Calculated properties

At the DFT-r2SCAN level, LaPd4Sb2 (space group P42/mnm) shows a mass density of 9.59 g/cm3, a decomposition energy (negative if stable) of 24 meV/atom, a cohesive energy E_c of 4.41 eV/atom and a total density of states (TDOS) at E_F of 0.51 per eV per atom.
According to the RPA on formation and cohesion (on r2SCAN's orbitals), monoclinic CaAgZn (space group C2/m, monoclinic) has a formation energy E_f at the RPA level of -0.25 eV/atom and a cohesive energy in the random-phase approximation of 2.05 eV/atom.
According to DFT-r2SCAN, hexagonal Zr4AlC3 (space group P6_3/mmc, hexagonal) has a ⟨ε_2^inter⟩ (λ = 800–2500 nm) of 24.1, a volume-normalized absorption cross-section of a small spherical particle in water, averaged over λ = 700–1350 nm of 5.9 μm² per μm³ and a volume-normalized absorption cross-section of a small spherical particle in water, averaged over λ = 400–700 nm of 14.3 μm² per μm³.
According to DFT-r2SCAN, monoclinic CrMnSi2 (space group P2_1, monoclinic) has a shear modulus of 130 GPa and a Young's modulus of 320 GPa.
At the DFT-r2SCAN level, tetragonal SrLaSi4 (space group I-4m2, tetragonal) shows a bulk elastic modulus of 70 GPa.
According to r2SCAN+rVV10 with the gap of HSE06, with independent particles, Cd4Se3S (space group Pmn21) has a film k at 248 nm of 1.29 and a film RI at 248 nm of 2.89.
According to r2SCAN, on the structure from HSE06, ferroelectric lithium tantalate (space group R3c, rhombohedral) has a high-frequency dielectric constant calculated with r2SCAN of 4.62. Experiment gives it an electronic permittivity of 4.527 (single crystal, along c, 300 K, polarized infrared reflectivity).
At the DFT-r2SCAN level, monoclinic Sr5P8 (space group C2/m, monoclinic) shows a shear modulus of 34 GPa and a Young's modulus of 83 GPa.
According to DFT-r2SCAN, tetragonal Bi16O25 (space group I-42m, tetragonal) has a maximum magnetic moment on an individual atom of 0.52 Bohr magnetons, a magnetization of 0.03 T and a ferromagnetic stabilization energy relative to the lowest competing magnetic order of 4 meV per magnetic atom.
According to r2SCAN+U, monoclinic Rb4V2O7 (space group C2/m, monoclinic) has a calculated Kane energy at the minimum direct band gap of 0.45 eV, a calculated absorption onset relative to the band gap of 0.04 eV, a birefringence at a wavelength of 589 nm of 0.120 and a refractive index at 589 nm of 1.89.
According to Meep, on r2SCAN+rVV10 with the gap of HSE06, PbSi3Te4 (space group R3m) has a wire-grid PER at 248 nm of 23.5 dB and a WGP transmission T (λ = 248 nm) of 49 %.
At the DFT-r2SCAN level, orthorhombic TiRuO4 (space group Cmmm, orthorhombic) shows a V/N of 10.6 A^3/atom.
At the Meep, on r2SCAN level, tetragonal Th5Ge4S (space group I4/m, tetragonal) shows a wire-grid PER at 365 nm of 28.5 dB and a WGP transmission T (λ = 365 nm) of 65 %.
According to isotropic Eliashberg theory in r2SCAN, hexagonal LaMg4Cu (space group P-62m, hexagonal) has an isotropic Eliashberg T_c (r2SCAN, SOC-corrected where applicable) of 0.0 K.
At the Boltzmann equation in r2SCAN level, tetragonal PtSe (space group P4_2/mmc, tetragonal) shows a ratio of coherence conductivity κ_c to total lattice thermal conductivity κ_L at 300 K (BTE with the r2SCAN functional) of 0.20 %, a r2SCAN Boltzmann-transport lattice thermal conductivity anisotropy (highest/lowest direction) at 300 K of 1.15, a lattice contribution to the thermal conductivity along the least conducting axis at 300 K, calculated by solving the BTE with the r²SCAN functional of 34.49 W/m-K, a mean fractional phonon linewidth ⟨Γ/ω⟩ at T = 300 K from r²SCAN of 0.3 % and an average lattice thermal conductivity at 300 K (r2SCAN) of 37.91 W/m-K.
According to Boltzmann equation in r2SCAN+rVV10, tetragonal MgAl2SiN4 (space group I-42m, tetragonal) has a ratio of coherence conductivity κ_c to total lattice thermal conductivity κ_L at 300 K (BTE with the r2SCAN functional) of 0.16 %, a r2SCAN Boltzmann-transport lattice thermal conductivity anisotropy (highest/lowest direction) at 300 K of 1.06, a lattice contribution to the thermal conductivity along the least conducting axis at 300 K, calculated by solving the BTE with the r²SCAN functional of 120.78 W/m-K, a r2SCAN Boltzmann-equation mean phonon linewidth relative to frequency at 300 K of 0.22 % and a κ_l,avg (300 K, phonon BTE, r2SCAN) of 125.47 W/m-K.
According to DFT-r2SCAN, orthorhombic NbCu (space group Cmcm, orthorhombic) has a calculated band gap of 0.00 eV.
At the the Boltzmann equation for a metal (r2SCAN, scaled by Ziman's formula, with PBEsol's spin-orbit correction) level, tetragonal Ta2CrB2 (space group P4/mbm, tetragonal) shows a ρ_ph(77 K) from Ziman's formula (r2SCAN, with any SOC correction) of 3.54 uOhm cm.
At the r2SCAN+U level, trigonal Sc4V2O9 (space group P-3c1, trigonal) shows a formation energy of -3.42 eV/atom.
According to DFT-r2SCAN, rhombohedral Ho6NpO12 (space group R-3, rhombohedral) (remark: without scattering by spins) has a lattice thermal conductivity κ_a at 300 K from r2SCAN BTE calculations of 4.45 W/m-K, a b-axis κ_l at T = 300 K obtained by solving the BTE with the r²SCAN functional of 4.45 W/m-K, a lattice thermal conductivity κ_L in the c direction at 300 K from the phonon BTE with the r2SCAN functional of 5.54 W/m-K, an isotope-pure κ_ph at T = 300 K, averaged over directions (BTE, r2SCAN) of 4.81 W/m-K and a lattice thermal conductivity along the most conductive direction at 300 K (BTE, r2SCAN) of 5.54 W/m-K.
At the G0W0 from r2SCAN level, orthorhombic LiIr3 (space group Imm2, orthorhombic) shows a G0W0 electron lifetime at 2 eV of 5.9 fs, a G₀W₀ IMFP for 2 eV electrons of 3.7 nm, a G₀W₀ IMFP for 5 eV electrons of 1.6 nm, a G0W0 hole lifetime at 2 eV of 4.0 fs and a G0W0 hole inelastic mean free path at 2 eV of 1.4 nm.
According to DFT-r2SCAN, Sc4GeSe3 (space group I4/mmm) has a ratio of the two largest principal plasma energies (smaller/larger) of 1, an integrated solar absorptance A_sol of an optically flat surface of 57 %, a daylight transmittance at a film thickness of 10 nm of 44 %, a −ε′/ε″ (633 nm) of 0.00, a reflectance at 633 nm of 33 % and a reflectance difference between polarizations at 633 nm of 1 points.
At the DFT-r2SCAN level, monoclinic Sc2Si2O7 (scandium disilicate) (space group P2_1/c, monoclinic) shows a lattice thermal conductivity along the most conductive direction at 300 K (BTE, r2SCAN) of 8.84 W/m-K.
At the DFT-r2SCAN level, the (100) facet of tetragonal MgCdSi2P4 (space group I-4, tetragonal) shows a surface energy σ of 1.19 J m⁻².